First-principles data

MnSnO3 (manganese metastannate) (R3c, rhombohedral) was studied in r2SCAN+U+rVV10, where its K0 equals 185 GPa. As measured, MnSnO3 (perovskite structure, Pnma) has a bulk modulus of 196 GPa (powder, isothermal, zero-pressure value from 7-20 GPa data, derivative assumed 4, static compression).

Within r2SCAN meta-GGA, HoTi2Al4 (I4/mmm, tetragonal) is found to have a K0 of 102 GPa.

LaHf2F11 (Ibam) was studied in r2SCAN meta-GGA, where its K0 equals 87 GPa.

Mg3SeS2 (P-3m1, trigonal) was studied in r2SCAN+rVV10, where its K0 equals 77 GPa.

Within r2SCAN meta-GGA, DyRhSb (Pnma, orthorhombic) is found to have a K0 of 122 GPa.

Within r2SCAN+rVV10, RbRh2Sb2 (I4/mmm, tetragonal) is found to have a K0 of 44 GPa.

Within r2SCAN meta-GGA, Cu4TeS3 (Pmn21, orthorhombic) is found to have a K0 of 80 GPa.

Ti4CoBi2 (I4/mcm, tetragonal) was studied in r2SCAN+rVV10, where its K0 equals 89 GPa.

Within r2SCAN meta-GGA, Ti4C3P (R-3m) is found to have a K0 of 221 GPa.

Within r2SCAN+rVV10, frankdicksonite (barium fluoride) is found to have a K0 of 64 GPa. As measured, BaF2 (Fm-3m) has a bulk modulus of 55.52 GPa (fluorite, single crystal, 295 K, adiabatic, from single-crystal constants, ultrasonic pulse).

HfRhGa (Pnma, orthorhombic) was studied in r2SCAN meta-GGA, where its K0 equals 165 GPa.

Within r2SCAN meta-GGA, Ta2NbRe (Fm-3m, cubic) is found to have a K0 of 243 GPa.

Ru2B3 (P63/mmc, hexagonal) was studied in DFT-LDA, where its K0 equals 337 GPa.

Sc2AsTe (R-3m, rhombohedral) was studied in r2SCAN+rVV10, where its K0 equals 81 GPa.

Within r2SCAN meta-GGA, SrHf4N5 (I4/m, tetragonal) is found to have a K0 of 230 GPa.

Within r2SCAN meta-GGA, Ba2Mg3F10 (C2/m) is found to have a K0 of 77 GPa.